Compound	Theory	Remark	Activation enthalpy of an individual reaction step at 298 K [kJ/mol]	ΔS‡(298 K, 1 bar), single step [J/(mol K)]
gas-phase reaction AlH2Cp → AlH + CpH	PBE0-D3(BJ)	the same calculation in ωB97M-V missed its lab check on main-group barriers; the saddle lies below the separated products; a bond opens before this saddle, over an unknown barrier	198.4	-14